Calculated properties

Within DFT-HSE06, a (11-20)-oriented ScCaB4 surface [No. 191] (7.9 Å slab) is found to have a density of states within about 0.2 eV of the Fermi level of 0.205 states/eV per atom.

a (10-10)-oriented Pt2Co surface [No. 189] (18.9 Å slab) was studied in DFT-HSE06, where its density of states within about 0.2 eV of the Fermi level equals 0.314 states/eV per atom, its spin polarisation near the Fermi level equals -29.23 % and its largest spin moment on one atom equals 2.506 μB.

Within DFT-PBEsol, the (100) surface of Ca2Ni2Ga3 [C2/m] (13.4 Å film) is found to have a density of states within about 0.2 eV of the Fermi level of 0.584 states/eV per atom.

The (010) surface of RaN2 [C2/c] (8.9 Å film) was studied in rMS-RPBEl, where its density of states within about 0.2 eV of the Fermi level equals 0.586 states/eV per atom.

Within DFT-r2SCAN, RuRh3 [P4/mmm] is found to have a density of states within about 0.2 eV of the Fermi level of 1.168 states/eV per atom and a mean Fermi velocity of 5.065 10⁵ m/s.

Within SCAN+rVV10, the (100) surface of CrB-type VB [Cmcm] (6.0 Å film) is found to have a density of states within about 0.2 eV of the Fermi level of 0.775 states/eV per atom.

Within DFT-PBEsol, a (100)-oriented Al2VTi surface [No. 139] (7.7 Å slab) is found to have a density of states within about 0.2 eV of the Fermi level of 0.748 states/eV per atom.

a (100)-oriented RhWNb6 surface [No. 139] (11.4 Å slab) was studied in DFT-PBEsol, where its density of states within about 0.2 eV of the Fermi level equals 1.014 states/eV per atom.

La2Ni2Zn [Immm] was studied in MS1, where its density of states within about 0.2 eV of the Fermi level equals 0.742 states/eV per atom.

The (001) surface of HfRhAs [Pnma] (11.3 Å film) was studied in AM05, where its density of states within about 0.2 eV of the Fermi level equals 0.391 states/eV per atom.

a (110)-oriented AlCoIrTi surface [No. 99] (4.3 Å slab) was studied in SG4, where its density of states within about 0.2 eV of the Fermi level equals 0.758 states/eV per atom.

Ni2YSb2 [No. 129] was studied in OFR2, where its density of states within about 0.2 eV of the Fermi level equals 0.422 states/eV per atom.

Within DFT-PBEsol, a (100)-oriented Ga2Pd5Ba surface [No. 71] (9.9 Å slab) is found to have a density of states within about 0.2 eV of the Fermi level of 0.320 states/eV per atom.

The (100) surface of Ag7Cu2 [C2/m] (13.0 Å film) was studied in DFT-r2SCAN, where its density of states within about 0.2 eV of the Fermi level equals 0.287 states/eV per atom.

a (100)-oriented GaRhLa surface [No. 129] (6.4 Å slab) was studied in mBEEF, where its density of states within about 0.2 eV of the Fermi level equals 0.681 states/eV per atom.

A (001) slab of Nb2Ta8Zr (roughly 7 angstroms thick, using the ordered phase's crystallographic axes, outermost tantalum atoms replaced by vanadium) was studied in HISS, where its density of states within about 0.2 eV of the Fermi level equals 0.749 states/eV per atom.

a (100)-oriented CuHfSiAs surface [No. 129] (3.6 Å slab) was studied in DFT-PBEsol, where its density of states within about 0.2 eV of the Fermi level equals 0.506 states/eV per atom.

Within DFT-HSE06, a (001)-oriented IrLaGe surface [No. 198] (9.7 Å slab) is found to have a density of states within about 0.2 eV of the Fermi level of 0.464 states/eV per atom.

Within DFT-HSE06, the (100) surface of Y2Cu2O5 [C2/m] (11.5 Å film) is found to have a density of states within about 0.2 eV of the Fermi level of 0.203 states/eV per atom.

Y4SiSe3 [No. 139] was studied in DFT-PBEsol, where its density of states within about 0.2 eV of the Fermi level equals 0.339 states/eV per atom, its shear modulus (Hill average) equals 49.78 GPa, its Young's modulus (Hill average) equals 124.2 GPa, its elastic constant C11 equals 209.6 GPa, its elastic constant C12 equals 21.73 GPa and its elastic constant C13 equals 21.13 GPa.

a (001)-oriented Ni5Pt2 surface [No. 12] (11.3 Å slab) was studied in DFT-PBEsol, where its density of states within about 0.2 eV of the Fermi level equals 1.688 states/eV per atom, its spin polarisation near the Fermi level equals -63.88 % and its largest spin moment on one atom equals 0.840 μB.

Within vdW-DF3-opt2, a two-dimensional (2D) nanosheet of Nb3S4 [No. 164] (1-layer-thick film) is found to have a density of states within about 0.2 eV of the Fermi level of 0.279 states/eV per atom.

Within DFT-PBEsol, a (101) slab of PdPt2Fe3 (approximately 10 Å in thickness, {301}-oriented in the parent tetragonal frame, manganese in place of the outermost platinum) is found to have a density of states within about 0.2 eV of the Fermi level of 0.831 states/eV per atom, a spin polarisation near the Fermi level of -53.38 % and a largest spin moment on one atom of 3.663 μB.

The (010) surface of NiSn2 [Pnma] (6.0 Å film) was studied in r2SCAN+rVV10 (remark: doubtful), where its density of states within about 0.2 eV of the Fermi level equals 0.646 states/eV per atom.

PdPt4Ti5 [No. 123] was studied in DFT-HSE06, where its density of states within about 0.2 eV of the Fermi level equals 0.799 states/eV per atom.

Within r2SCAN+SOC, a (110)-oriented Zn5Cu4Rh surface [No. 123] (4.2 Å slab) (remark: doubtful) is found to have a density of states within about 0.2 eV of the Fermi level of 0.431 states/eV per atom.

Within rVV10, a two-dimensional (2D) nanosheet of Ni2TeSe3 [No. 166] (2L) is found to have a density of states within about 0.2 eV of the Fermi level of 0.549 states/eV per atom.

The (001) surface of Ta5Ru6Pt [Immm] (19.0 Å film) was studied in DFT-PBEsol, where its density of states within about 0.2 eV of the Fermi level equals 0.623 states/eV per atom.

Within DFT-HSE06, a (010) film of Mg2CuNiGe2 (about 12 Å thick ({001} on the underlying tetragonal axes), with Cd for the outermost Mg) is found to have a density of states within about 0.2 eV of the Fermi level of 0.394 states/eV per atom.

Within DFT (LDA), a (101)-oriented Bi2CuTi4 surface [No. 140] (4.4 Å slab) is found to have a density of states within about 0.2 eV of the Fermi level of 1.602 states/eV per atom.

Within DFT (LDA), a (10-11)-oriented Ni2Se3 surface [No. 167] (7.5 Å slab) is found to have a density of states within about 0.2 eV of the Fermi level of 0.726 states/eV per atom.

a (001)-oriented PtV2 surface [No. 69] (11.7 Å slab) was studied in LDA (VWN), where its density of states within about 0.2 eV of the Fermi level equals 1.457 states/eV per atom.